* m-O2Zr, silicon substitutional on zirconium, in its lowest form at each charge: hybrid DFT (HSE06) (remark: the supercell may bias an open shell's anisotropy; not checked against measurements) strain derivative of the defect formation energy, dE_f/dε, for biaxial tension in the (001) plane, q = -1, EF at the VBM -46 meV/%, rate of change of formation energy with axial tensile strain, stress applied along [100] only, charge -1, electron chemical potential at the valence band maximum -69 meV/%
* monoclinic HfO2 in P21/c, no. 14, molybdenum interstitial defect, in its lowest form at each charge: DFT (r2SCAN) (remark: the supercell may bias an open shell's anisotropy; not checked against measurements) strain derivative of the defect formation energy, dE_f/dε, for biaxial tension in the (001) plane, q = +2, EF at the VBM -78 meV/%, rate of change of formation energy with axial tensile strain, stress applied along [100] only, charge +2, electron chemical potential at the valence band maximum 54 meV/%
* GaInO4Zn in P2/m, no. 10, tungsten substitutional on indium complexed with an indium-site vacancy, with its cations ordered, in its lowest form at each charge: DD-r²SCAN (remark: the supercell may bias an open shell's anisotropy; not checked against measurements) strain derivative of the defect formation energy, dE_f/dε, for biaxial tension in the (001) plane, q = +1, EF at the VBM 231 meV/%, rate of change of formation energy with axial tensile strain, stress applied along [100] only, charge +1, electron chemical potential at the valence band maximum 62 meV/%
* alpha-Al2O3, nickel interstitial defect, in its lowest form at each charge: DFT (r2SCAN) (remark: the supercell may bias an open shell's anisotropy; not checked against measurements) strain derivative of the defect formation energy, dE_f/dε, for biaxial tension in the (001) plane, q = +2, EF at the VBM 19 meV/%, rate of change of formation energy with axial tensile strain, stress applied along [100] only, charge +2, electron chemical potential at the valence band maximum 7 meV/%
* alpha-quartz O2Si in P3221, no. 154, boron substitutional on silicon complexed with a carbon substitutional on silicon, in its lowest form at each charge: hybrid DFT (HSE06) (remark: the supercell may bias an open shell's anisotropy; not checked against measurements) dE_f/dε for biaxial strain in the (001) plane, tension positive, q = 0 67 meV/%, strain sensitivity of the defect formation energy under [100] uniaxial tensile stress, signed minimum over orientations (q = 0) -5 meV/%, strain derivative of the defect formation energy for uniaxial stress along [100] (tensile strain positive), charge state 0, maximum over defect orientations 77 meV/%
* Si2N2O in Cmc21, B on Si's site, in its lowest form at each charge: DD-r²SCAN (remark: the supercell may bias an open shell's anisotropy; not checked against measurements) dE_f/dε for biaxial strain in the (001) plane, tension positive, q = 0 149 meV/%, slope of defect formation energy vs. axial tensile strain, uniaxial stress in the [100] direction, q = 0 63 meV/%
* beta-Ga2O3 in C2/m, no. 12, osmium substitutional on gallium, in its lowest form at each charge: hybrid DFT (HSE06) (remark: the supercell may bias an open shell's anisotropy; not checked against measurements) dE_f/dε for biaxial strain in the (001) plane, tension positive, q = 0 -89 meV/%, slope of defect formation energy vs. axial tensile strain, uniaxial stress in the [100] direction, q = 0 -10 meV/%
* bixbyite In2O3 in Ia-3, Hg on In's site, in its lowest form at each charge: hybrid DFT (HSE06) (remark: the supercell may bias an open shell's anisotropy; not checked against measurements) minimum dE_f/dε over defect orientations for biaxial tensile strain in the (001) plane, charge state 0 -63 meV/%, (dE_f/dε_∥)_max over orientations, (001) biaxial strain, tension positive, q = 0 -38 meV/%, strain sensitivity of the defect formation energy under [110] uniaxial tensile stress, signed minimum over orientations (q = 0) -40 meV/%, strain derivative of the defect formation energy for uniaxial stress along [110] (tensile strain positive), charge state 0, maximum over defect orientations 14 meV/%
* MgO, fluorine substitutional on oxygen complexed with a magnesium-site vacancy, in its lowest form at each charge: HSEsol (remark: the supercell may bias an open shell's anisotropy; not checked against measurements) minimum dE_f/dε over defect orientations for biaxial tensile strain in the (001) plane, charge state 0 -68 meV/%, (dE_f/dε_∥)_max over orientations, (001) biaxial strain, tension positive, q = 0 -2 meV/%, strain sensitivity of the defect formation energy under [110] uniaxial tensile stress, signed minimum over orientations (q = 0) -31 meV/%, strain derivative of the defect formation energy for uniaxial stress along [110] (tensile strain positive), charge state 0, maximum over defect orientations -1 meV/%